First-principles data

DFT (LDA) predicts that CSe2 (P42/mnm) has an energy per atom referenced to the Pnma structure of 22.63 meV per atom.

DFT-HSE06 predicts that LaAu intermetallic (Pm-3m) (remark: doubtful: it includes the strain energy of another functional's geometry) has an energy per atom referenced to the Pnma structure of 59.90 meV per atom.

DFT-PBEsol predicts that Bi (Pnma) (started as P21/m) has an energy per atom referenced to the Pnma structure of 0.01 meV per atom.

LDA+U predicts that cubic TiCaO3 (Pm-3m) has an energy per atom referenced to the Pnma structure of 91.44 meV per atom.

RPA@r2SCAN predicts that zinc-blende HgO (remark: doubtful: it includes the strain energy of another functional's geometry) has an energy per atom referenced to the Pnma structure of 165.3 meV per atom.

r2SCAN+D4 predicts that mercury chloride (HgCl2) (P-3m1) (remark: doubtful: it includes the strain energy of another functional's geometry) has an energy per atom referenced to the Pnma structure of 26.79 meV per atom.

PBEsol+SOC gives sodium titanium oxide (NaTi2O4) (Imm2) (remark: doubtful: it includes the strain energy of another functional's geometry) an energy per atom referenced to the Pnma structure of 84.19 meV per atom.

SCAN predicts that tungsten nitride (WN) (P63mc) (remark: doubtful: it includes the strain energy of another functional's geometry) has an energy per atom referenced to the Pnma structure of 130.8 meV per atom.

RPA@r2SCAN predicts that CO2-III (Cmce) has an energy per atom referenced to the Pnma structure of 3.73 meV per atom.

WC predicts that CsPbI3 (P4/mbm) (remark: doubtful: it includes the strain energy of another functional's geometry) has an energy per atom referenced to the Pnma structure of 22.78 meV per atom.

DFT-HSE06 gives titanium palladium germanide (TiPdGe) (P-6m2) (remark: doubtful: it includes the strain energy of another functional's geometry) an energy per atom referenced to the Pnma structure of 74.85 meV per atom.

SevenNet-l3i5 (machine-learned potential) gives tin chloride (SnCl2) (Fm-3m) (remark: doubtful: it includes the strain energy of another functional's geometry) an energy per atom referenced to the Pnma structure of 25.22 meV per atom.